Computed values

* ScHfCuGa(110) surface (space group F-43m), 6.9 Å thick layer: DFT-r2SCAN γ<sub>surf</sub> 1.51 J/m^2
* KTaO3 (space group R-3), (11-20) surface, 5.4 Å film: DFT-HSE06 γ<sub>surf</sub> 0.44 J/m^2
* Mg<sub>3</sub>PdGa<sub>2</sub>Al<sub>3</sub>(10-10) surface (space group P-62m), 11.9 Å thick layer: rev-vdW-DF2 (remark: doubtful: it includes the strain energy of another functional's geometry) γ<sub>surf</sub> 1.06 J/m^2
* Ag9Cu (space group P4/mmm), (101) surface, 11.3 Å film: DFT-PBEsol γ<sub>surf</sub> 1.23 J/m^2
* CdHg<sub>2</sub>Se<sub>3</sub>(010) surface (space group Cc), 19.5 Å thick layer: SevenNet-l3i5+D3(BJ) (machine-learned potential) γ<sub>surf</sub> 0.38 J/m^2
* HfRhPdSn (space group F-43m), (110) surface, 4.6 Å film: DFT-HSE06 (remark: doubtful: it includes the strain energy of another functional's geometry) γ<sub>surf</sub> 1.35 J/m^2
* TiTa4W5 (space group P4/mmm), (101) surface, 9.4 Å film: DFT-HSE06 (remark: doubtful: it includes the strain energy of another functional's geometry) γ<sub>surf</sub> 3.39 J/m^2
* Y<sub>3</sub>PdZn<sub>3</sub>Si<sub>2</sub>(10-10) surface (space group P-62m), 11.7 Å thick layer: DFT (LDA) (remark: doubtful: it includes the strain energy of another functional's geometry) γ<sub>surf</sub> 1.62 J/m^2
* Ba2Pd6GaAl (space group R-3), (11-20) surface, 13.3 Å film: DFT-HSE06 (remark: doubtful: it includes the strain energy of another functional's geometry) γ<sub>surf</sub> 1.00 J/m^2
* TaW<sub>5</sub>(100) surface (space group C2/m), 4.8 Å thick layer: EAM (force field) γ<sub>surf</sub> 2.94 J/m^2
* WN(110) surface (space group Pm-3m), 9.6 Å thick layer: DFT-PBEsol γ<sub>surf</sub> 3.69 J/m^2
* Cs<sub>2</sub>SbOF<sub>5</sub>(100) surface (space group I4mm), 12.6 Å thick layer: DFT-r2SCAN γ<sub>surf</sub> 0.13 J/m^2
* Ti3MoC4 (space group C2/m), (010) surface, 4.6 Å film: DFT-HSE06 (remark: doubtful: it includes the strain energy of another functional's geometry) γ<sub>surf</sub> 3.78 J/m^2
* Cd4HgSeTe4 (space group Cm), (010) surface, 4.5 Å film: DFT-r2SCAN γ<sub>surf</sub> 0.21 J/m^2
* InGa<sub>2</sub>BAs<sub>4</sub>(010) surface (space group Cm), 5.9 Å thick layer: mBEEF (remark: doubtful: it includes the strain energy of another functional's geometry) γ<sub>surf</sub> 0.54 J/m^2
* Y<sub>6</sub>ZnSe<sub>5</sub>(010) surface (space group C2/m), 18.2 Å thick layer: vdW-DF2 (remark: doubtful: it includes the strain energy of another functional's geometry) γ<sub>surf</sub> 0.76 J/m^2